Calculated properties

Formula & Symmetry & System & Functional & Remark & Result \\
\hline
4H-SiC & - & migration of the $\mathrm{N_{Si}}$–$\mathrm{V_{Si}}$ pair, charge state +1 & RPA+ on r²SCAN's orbitals & In r2SCAN a form with the empty site further from the guest, or the host further rearranged, lies up to 0.9 eV below the lowest compact form; In r2SCAN the search met a form with two or more host atoms on other elements' sites, 7.3 eV under the path's top; The program warned of excitonic_instability at the lowest form or on the highest hop, so an electronic state may not be the lowest; At the highest saddle the closed shell isn't the lowest electronic state; r2SCAN's gap at that k-point is only 0.19 eV in one structure, and the RPA is unsure at small gaps; this method missed its lab check & migration barrier (within the (0 0 1) plane) 6.60 eV \\
monoclinic HfO$_{2}$ & - & migration of the Ti interstitial, charge state +4 & r²SCAN & this method missed its lab check & migration barrier (along [1 0 1]) 2.39 eV \\
θ-Al$_{2}$O$_{3}$ & C2/m & migration of the Cl interstitial, charge state +1 & HSE & - & migration barrier (along [0 1 0]) 0.21 eV \\